Calculated properties

compound, theory, remark, result
P63/mmc Re(0001) on P21 Te2O5(001), r2SCAN+rVV10, this method failed a lab check: work of separation, ideal work of separation 2.47 J m-2
Pb (110)/Dy₂O₃ (110) stack, r2SCAN+rVV10, -, closest atomic contact across the interface 2.34 angstrom; interface dipole (ID) 1.42 eV
Y₃Ge₄ (001)/Sr₂Sn (001) stack, r2SCAN+rVV10, this method failed a lab check: work of separation, ideal work of separation 1.28 J m-2
"junction between InₓGa₁₋ₓAs (x = 0.1875) and InₓGa₁₋ₓAs (x = 0.4375), coherently strained to (001)-oriented GaAs", HSE06 with spin–orbit coupling, -, band offset CBM(In₀.₄₃₇₅Ga₀.₅₆₂₅As) − CBM(In₀.₁₈₇₅Ga₀.₈₁₂₅As) -0.168 eV; band offset VBM(In₀.₁₈₇₅Ga₀.₈₁₂₅As) − VBM(In₀.₄₃₇₅Ga₀.₅₆₂₅As) -0.0896 eV; calculated E_g(In₀.₁₈₇₅Ga₀.₈₁₂₅As) 1.02 eV; calculated E_g(In₀.₄₃₇₅Ga₀.₅₆₂₅As) 0.760 eV